According to DFT (r2SCAN), a Ga atom (bonded to 4 O; 3.21 Å from the defect) at an O vacancy holding two H (charge +2; as one H on metal and a hydroxyl; the missing O was bonded to 2 Ga and 1 Zn; nearest metals Ga at 1.8 Å, Zn at 2.2 Å, Ga at 2.9 Å, Zn at 3.1 Å and Ga at 3.2 Å) in gallium zinc oxide (amorphous, 1 Ga per 1 Zn) (remark: such values missed their lab check; a learned potential made the glass) has a gallium-71 quadrupolar coupling C_Q of 13.8 MHz and an asymmetry parameter η of the electric field gradient tensor of 0.41.